YLuTa₂O₈ (P2), -2.4% biaxial strain in the (010) plane by r2SCAN meta-GGA → maximum distance from Ta to its first-shell neighbors 2.191 Å, out-of-plane strain normal to (010) 2.531 %
TaNbV₂O₁₀ (Pm), -2% uniaxial strain along [010] by DFT (PBE) → maximum distance from Ta to its first-shell neighbors 2.284 Å, mean strain normal to the load axis 0.681 %
TaNb₅P₆ (Imm2), -1.2% biaxial strain in the (010) plane by DFT (PBE) → maximum distance from Ta to its first-shell neighbors 2.540 Å, out-of-plane strain normal to (010) 1.023 %
TaSbO₅ (Pm), -3% biaxial strain in the (001) plane by DFT (PBEsol) → maximum distance from Ta to its first-shell neighbors 2.210 Å, out-of-plane strain normal to (001) 0.560 %
NbTa₃Si₄ (Pmmm), at 20 GPa by r2SCAN meta-GGA → maximum distance from Ta to its first-shell neighbors 2.994 Å, volume change -9.146 %
TaNbO₅ (Pmc2₁), -1.5% uniaxial strain along [010] by DFT (PBE) → maximum distance from Ta to its first-shell neighbors 2.076 Å, mean strain normal to the load axis 0.275 %
TaW3Si3Ge (Pmm2), -0.8% biaxial strain in the (100) plane by DFT (PBEsol) → maximum distance from Ta to its first-shell neighbors 2.948 Å, out-of-plane strain normal to (100) 0.783 %
Ta₃Nb₄N₇ (C2/m), at 6 GPa by DFT (PBEsol) → maximum distance from Ta to its first-shell neighbors 2.168 Å, volume change -1.686 %